- SnIn3Cu8 (No. 8), V(In)⁰ defect (next to 12 Cu, 1 In and 3 Sn), 36-atom cell: HISS N(E) within ~0.4 eV of EF 0.227 states/eV per atom
- Ba2N2At (No. 15), (010) slab, 8.8 Å film: HISS electron affinity (EA) 1.42 eV
- Ir6FeMn (No. 123): PBEsol+DMFT largest long-lived d-shell local moment in the paramagnetic state 1.090 Bohr magnetons, largest instantaneous d-electron local moment 2.349 Bohr magnetons, quasiparticle mass enhancement 1/Z 1.664
- Zn5Se2Te3 (No. 44): LMBJ calculated VBM–CBM gap 2.17 eV
- Fe3Ta2La (No. 123), (110) slab, 8.6 Å film: AM05 (remark: doubtful) work function φ 3.02 eV
- MoNbN2 (No. 194): r²SCAN unit cell dimension a 2.904 Å, unit cell dimension c 11.44 Å, theoretical density 8.622 g/cc, average nearest-neighbour interatomic distance 2.200 Å, minimum interatomic distance 2.197 Å
- CoIr2Sc3 (No. 164), (10-10) slab, 7.7 Å film: PBEsol work function φ 3.47 eV
- Ni3Cu2Al (P-3), neutral Ni-on-Al antisite, 36-atom cell, from the pure elements: r²SCAN E_form 1.80 eV
- Zn3Zr3N (No. 227), Ti(Zr) defect, 1 in 12: r²SCAN substitutional energy 0.25 eV
- Cu3SbSe4 (No. 31), V(Sb)⁰ defect, 32-atom cell: r²SCAN N(E) within ~0.4 eV of EF 0.577 states/eV per atom
- PdYBa2O6 (No. 225), Ba(i)⁰ defect, 40-atom cell: vdW-DF2 N(E) within ~0.4 eV of EF 0.617 states/eV per atom
- CuPtMn2 (No. 22): r²SCAN (remark: not the ground state) N(E) within ~0.4 eV of EF 0.422 states/eV per atom, DOS spin polarization near EF -31.02 %, VRH shear modulus G 56.66 GPa, Hill Young's modulus EH 149.9 GPa, largest local magnetic moment (spin contribution) 4.067 Bohr magnetons, Poisson's ratio from the Hill-averaged bulk and shear moduli 0.323